1. triclinic ordered CdSi0.5Ge0.5P0.5As1.5 [P1]: PET-MAD-S 1.6+D3(BJ) (machine-learned potential) formation energy -0.18 eV/atom
2. hcp barium [P6_3/mmc], (10-10) surface, 7.5 Å film: optB88-vdW work function 2.46 eV; vs measured: Ba (Im-3m): work function 2.39 eV (contact potential)
3. orthorhombic MnPd5 [Amm2], neutral palladium vacancy defect (site 3 of 3), 36-atom cell: SCAN+rVV10 density of states within about 0.4 eV of the Fermi level 1.110 states/eV per atom, net spin moment of the cell 0.000 μB, largest spin moment on one atom 4.160 μB
4. Y2NiAl4Si2 [I4/mmm], (101) surface, 8.0 Å film: HSE06 calculated band gap 0.00 eV